crystal, space group, system, functional, average DOS within approximately ±0.2 eV of the Fermi level [states/eV per atom]
orthorhombic ordered W0.5Mo0.5Te2, Pmn21, "2D sheet, 2 layers", PBE+D3(BJ), 0.228